Simulation summary

ScTaO4 (scandium orthotantalate) (space group Pnc2), +0.8% uniaxial deformation along [001] by DFT-PBEsol -> cell volume per atom 12 Å³/atom
HfGeTi2O8 (space group Pmm2) by rev-vdW-DF2 -> effective mass of electrons 0.54 m_e